Simulation summary

- tetragonal manganese(II) fluoride (MnF2) in P4_2/mnm, lattice fixed to that of CuF2: DFT (PBEsol) mean distance to the closest neighbouring atom 1.989 Å, average distance from the Mn site to its 6 nearest neighbors 2.021 Å
- trigonal WHfS4 in P3m1, lattice fixed to that of WHfSe4: rev-vdW-DF2 mean distance to the closest neighbouring atom 2.507 Å, average distance from the S site to its 3 nearest neighbors 2.507 Å